Calculations on CH3 substituting for Se in freestanding monolayer 2H-MoSe2 with rev-vdW-DF2 (remark: the same atoms are lower as another defect; not checked against measurements) yield a formation energy when neutral (from graphite, H2 gas and solid Se) of 2.89 eV. Calculations on the Ni adatom on freestanding 1L-WSe2 (2H, biaxial strain ε = +4%) with r²SCAN+rVV10 (remark: the same atoms are lower as another defect; not checked against measurements) yield a formation energy when neutral (from fcc Ni) of 2.05 eV. Calculations on substitutional Zr on the B site (Zr_B) in freestanding monolayer h-BN with hybrid DFT (HSE06) (remark: depends on the cell's size; not checked against measurements) yield a formation energy when neutral (from hcp Zr and α-B) of 4.16 eV. With rev-vdW-DF2, we obtain for paired Nb_Mo and P_S substitutionals at adjacent sites in free-standing monolayer 2H-MoS2 (remark: not checked against measurements) a formation energy when neutral (from bcc Nb, black P, bcc Mo and α-S) of 1.77 eV. With hybrid DFT (HSE06), we obtain for a neighbouring pair of N_Te substitutions in the same Te sublayer of a free-standing 2H-MoTe2 monolayer (remark: not checked against measurements) a formation energy when neutral (from N2 gas and solid Te) of 2.37 eV.